First-principles data

| formula | space group | system | method | remark | result | experimental value |
|---|---|---|---|---|---|---|
| the first transition state in the aqueous cleavage of the Si-Si bond of SiH2-SiH2 in the ring SiH2(SiH2)4 (a cluster model of amorphous silicon) by HF2⁻ | - | 3 further explicit waters, etchant at 1 mol/L, associative path; at this point: Si-F forms and 2 H transfers | B3LYP-D4/C-PCM | - | Si–Si distance to the leaving group 2.425 Å; unsigned wavenumber of the imaginary mode 158 cm^-1; Si···F distance for the bond being formed 2.138 Å; entering group–reaction centre–leaving group angle 178 deg | - |
| porous OSG (SiCOH) network of composition Si27C18O45H54 with three Si atoms for every two methyl groups | - | one Cl2 molecule, min.-energy site, 1 cell, d(center–nearest atom) = 2.5 Å in pristine glass, min. contact d(Cl···H) = 2.86 Å | PBE0-D3(BJ) on r2SCAN+rVV10 geometries | not checked against measurements; the glass is a bond-switching model; for the intact gas, which may also react with the glass | E_sol (vs. free gas, < 0 if bound) -0.46 eV | - |
| slab model of the monoclinic HfO2 (100) surface (P21/c, free-standing, 6 cation layers) | - | clean slab with optimized in-plane lattice vectors, areas as cleaved | one-shot HSE06 on r2SCAN+rVV10 orbitals and geometries | not checked against measurements; the k-mesh can miss a band edge | χ (bulk CBM, two-surface average) 2.92 eV | - |
| gallium zinc oxide (amorphous, 1 Ga per 2 Zn) | - | Zn atom (bonded to 5 O at 1.95 to 2.38 Å), defect-free, melt-quenched sample 2 | r2SCAN | such values missed their lab check; a learned potential made the glass | C_Q(⁶⁷Zn) 22.9 MHz; asymmetry ηQ of the quadrupole coupling tensor 0.31 | - |
| Janus H-WSTe monolayer (Te-W-S, S facing up) on a single WSe2 layer in AbA CaC registry | - | stacking notation starts at the bottom, capitals mark anions, common in-plane lattice imposed on the layers | rev-vdW-DF2 | not checked against measurements; sensitive to the choice of valence shells | ΔE relative to AbA BcB stacking -8.09 meV per unit cell; vertical distance between the nearest atomic planes of adjacent layers 3.356 Å | - |
| fragmentation of adsorbed Al(CH3)3Cl into Al(CH3)2Cl and CH3 adspecies on Al-terminated Al3Ti(110) | - | - | harmonic transition-state theory on r2SCAN+rVV10//rev-vdW-DF2 | the same calculation in rev-vdW-DF2 missed its lab check on barriers | 200 °C forward rate constant, log10(k/s⁻¹) 8.2; 300 °C forward rate constant, log10(k/s⁻¹) 8.8; 400 °C forward rate constant, log10(k/s⁻¹) 9.3 | - |
| hydroxylated α-cristobalite SiO2(101) (single silanols, 4.9 OH/nm²) | - | C atom (in a molecule with no bond to the surface; bonded to 2 H, N and C; one of 4 alike) of intact adsorbed Hf(NEtMe)4, adsorbate coverage of 0.61 per nm² | HSE06 ΔSCF on r2SCAN+rVV10 geometries | not checked against measurements; at best metastable, as a reacted form is lower | C 1s BE shift from C with 2 H, N and C as bonded neighbors in TEMAH vapor 0.07 eV | - |
| non-crystalline In2O3 | - | O atom (of a hydroxyl; neighbours In at 2.19 Å (which has 5 O), In at 2.25 Å (5 O), In at 2.54 Å (6 O); H at 0.978 Å; 0.98 Å from the defect) at interstitial H (charge +1; as a hydroxyl; nearest metals In at 2.6 Å, In at 2.6 Å, In at 2.6 Å, In at 3.1 Å and In at 3.5 Å) | r2SCAN ΔSCF | a learned potential made the glass; without the cell's charged background, about 0.2 eV higher per unit of positive charge | O 1s core-level shift (CLS) from the mean O binding energy in the pristine film 1.77 eV | - |
| c-BN | - | Be substituting for B (Be_B) | DD-RSH-CAM | this method missed its lab check | transition level ε(0/-) measured from the VBM 0.61 eV; transition level ε(0/-) measured down from the CBM 5.94 eV | BN (cubic, F-43m): defect level above the valence band = 0.23 eV (for Be, acceptor, activation energy); BN (zinc blende, F-43m): defect level above the valence band = 0.3 eV (for Be, acceptor, activation energy, electrical measurements) |
| MoO2Cl adsorbed on O-precovered Mo(110) with 8.0 O atoms per nm² | - | A = 1.12 nm² | r2SCAN+rVV10//rev-vdW-DF2 | the same calculation in rev-vdW-DF2 missed its lab check on clean surfaces; the layer rearranges into a higher form than its reference, and a lower one may exist; an adsorbed state may be short-lived | adsorption energy penalty vs. the clean surface (positive = weaker binding) 1.42 eV | - |
| low-density a-InGaZnO4 (ρ = 4.75 g/cm³) | - | O atom (bonded to 2 Ga and 1 Zn at 1.81 to 2.04 Å), defect-free, melt-quenched sample 4 | LAK on r2SCAN geometries | such values missed their lab check; a learned potential made the glass; the sign means little, as η is near 1 | oxygen-17 quadrupolar coupling C_Q -3.15 MHz | - |
| N on O's site in amorphous In-Zn oxide (In:Zn = 2:1) | - | at an O site originally bonded to In at 2.07 Å, In at 2.15 Å, In at 2.23 Å, In at 2.52 Å, Fermi level at the conduction band minimum, against ½N2 and ½O2 | HISS | a learned potential made the glass; not checked against measurements, and a related check on crystals missed; one site in one model | defect formation energy E^f[X^q] for q = +1 5.25 eV; defect formation energy E^f[X^q] for q = -1 4.02 eV | - |
| tetragonal (P42/nmc) Hf0.5Zr0.5O2 with Y on 6.25% of the cation sites and F on 3.12% of the anion sites | - | stress-free, one quasi-random Hf15Zr15Y2O62F2 cell | r2SCAN+rVV10 | - | Q_Bader(Y), mean 2.27 e; Q_Bader(Hf), mean 2.73 e; Q_Bader(Zr), mean 2.70 e; Q_Bader(O), mean -1.36 e; Q_Bader(F), mean -0.81 e | - |
| interstitial O in amorphous In-Ga-Zn-O with an In:Ga:Zn atomic ratio of 4:1:1 | - | at a site where it rests at charge 0 as a peroxide ion, with O bonded to In at 2.32 Å, In at 2.35 Å, Zn at 2.49 Å, and O bonded to In at 2.24 Å, In at 2.27 Å, In at 2.62 Å | HSE06 (relaxed in HSE06) | a learned potential made the glass; not checked against measurements, and a related check on crystals missed; one site in one model; includes a lasting rearrangement of the glass | effective electron–electron correlation energy U -0.94 eV | - |
| ordered Hf0.5Zr0.5O2 | Pc, #7 | Mn substituting for Hf (Mn_Hf), alloy with ordered site occupancies, energetically preferred defect structure taken separately for each charge | HSE06 | the supercell may bias an open shell's anisotropy; not checked against measurements | (-1/-2) charge transition level above the VBM at -1.5% hydrostatic volume change 2.877 eV; (-1/-2) charge transition level above the VBM at +1.5% hydrostatic volume change 2.616 eV; ε(-1/-2) − E_VBM at -2% biaxial (001) strain 3.029 eV; ε(-1/-2) − E_VBM at +2% biaxial (001) strain 2.494 eV; defect level E(-1/-2) − Ev, uniaxially stressed along [100] to -1% strain 2.744 eV; defect level E(-1/-2) − Ev, uniaxially stressed along [100] to +1% strain 2.739 eV | - |
| pristine C54 TiSi2(001) | - | surface Ti atom (bonded to 8 Si, and to F of the adsorbate; level with the adsorbate-free surface's top heavy atom) beside intact adsorbed CHF3, adsorbate coverage of 0.64 per nm² | RPBE ΔSCF on r2SCAN+rVV10 geometries | its lab check passed, but had no case like this; the thin slab distorts; the surface is metastable, as it has a lower form | Ti 2p3/2 core-level shift with respect to the substrate line 0.51 eV | - |
| aqueous cleavage of the Si-O bond of Si(OH)3-OAl(OH)3⁻ (a cluster model of a silicate of Al) by OH⁻ | - | 1 M etchant, 3 more waters treated explicitly, associative channel | LC-ωPBE-D3(BJ)/SMD//B3LYP-D4 | this method missed its lab check; continuum solvation is poor at so high a charge; includes the metal's uptake of water; the metal may hold too few waters; forms with a further bridge, which can be much lower, were left out | reactant-complex free energy at 25 °C, referenced to the free reactants 8.3 kJ/mol; first transition-state free energy referenced to the reactants at infinite separation (silicon–oxygen bond formation, 25 °C) 65.3 kJ/mol; Gibbs free energy of the first intermediate (adduct) relative to the separated reactants at 25 °C 52.0 kJ/mol; Gibbs free energy change from the separated reactants to the second intermediate, an adduct, at 25 °C 80.5 kJ/mol; product-complex free energy at 25 °C, referenced to the free reactants 24.8 kJ/mol | - |
| monoclinic (P21/c) ZrO2 with Ge on 6.25% of the cation sites | - | clamped to the polar phase's (001) plane at +1% biaxial strain, in its own lowest orientation, one quasi-random Zr30Ge2O64 cell | LDA | not checked against measurements | shortest edge length of the pseudo-cubic unit cell 5.048 Å; intermediate pseudocubic lattice parameter 5.115 Å; long-axis lattice parameter of the pseudocubic cell 5.280 Å | - |
| MoO2(NH3)* on the Mo/N-terminated β-Mo2N(001) surface | - | - | rev-vdW-DF2 | this method missed its lab check | E_f (vs. Mo(s), NH3(g), H2O(g), H2(g)) -3.20 eV | - |
| diamond cubic Si | Fd-3m | interstitial As, net spin 0 μB at charge +1 and 1 μB at charge 0 | DD-r2SCAN | one vibration describes it poorly; such barriers missed their lab check, and real ones can be far lower | Marcus electron-capture barrier, q = +1 0.25 eV; classical hole capture barrier at charge 0 from the configuration coordinate diagram 0.00 eV; Marcus barrier height for hole trapping at the defect with charge 0 0.00 eV | - |
| CaPtAs | I41md | r2SCAN structure | r2SCAN + SOC + Boltzmann transport with a constant mean free path | the same calculation in r2SCAN missed its lab check; a component's sign depends on the scattering that is assumed; so anisotropic that a polycrystal's value can lie far from the mean | ordinary RH at 295 K (H ∥ a, low-field limit, negative if electron-like) 6.34 ×10⁻¹⁰ m³/C; normal Hall coefficient at 295 K in a weak magnetic field parallel to c (negative for n-type conduction) 0.530 ×10⁻¹⁰ m³/C; direction-averaged ordinary low-field Hall coefficient RH at 295 K (negative for electrons) 4.40 ×10⁻¹⁰ m³/C | - |
| N dopant at the O site of amorphous In-Zn-O with cation ratio In:Zn = 1:3 | - | O site initially coordinated by four Zn (1.96, 1.96, 2.00, 2.05 Å), Fermi level at the CBM, chemical potentials from ½N2 and ½O2 | HSE06 (relaxed in HSE06) | a learned potential made the glass; not checked against measurements, and a related check on crystals missed; one site in one model | defect formation energy E^f[X^q] for q = +1 5.85 eV; defect formation energy E^f[X^q] for q = 0 4.72 eV; defect formation energy E^f[X^q] for q = -1 3.90 eV | - |
| pristine Rh(111) | - | C atom (bonded to H, 2 C and Hf; one of 5 alike) of intact adsorbed HfCp(NMe2)3, adsorbate coverage of 1.01 per nm² | r2SCAN on r2SCAN+rVV10 geometries | the hole is probably overscreened in this small cell; a charge-transfer final state, so the main line may lie higher | QTAIM charge of C in the presence of the core hole, including the hole's charge -1.29 e; increase in the adsorbate's Bader electron population with the core hole (an overestimate of the charge transfer) 0.79 | - |
| V_O in amorphous In-Ga-Zn-O (In:Ga:Zn = 2:1:1 at. ratio) | - | 171-atom supercell, sample 4, EF at the CBM, referenced to ½O2 | HISS | a learned potential made the glass; not checked against measurements | E_f at the most stable site (q = 0) 2.85 eV | - |